PBEsol run on Mn2AlAs3 (space group P-6m2) finished: magnetic moment per atom = 0.9 μB per atom
PET-OMat-S (machine-learned potential) run on NaAu (space group Fd-3m) finished: lowest optical-branch frequency at the BZ center (negative for an imaginary mode) = 48.73 1/cm
PBE run on LiZr2NiIn (space group No. 65) finished: bulk modulus B = 76 GPa
PBE run on Sn2S3Se (space group Ima2) finished: unit-cell parameter a = 7.606 Å, b lattice parameter = 10.64 Å, lattice parameter c = 7.478 Å, crystallographic density D_x = 4.528 g cm⁻³, mean distance to the closest neighbouring atom = 2.621 Å, distance from tin to the closest atom in its first coordination shell = 2.599 Å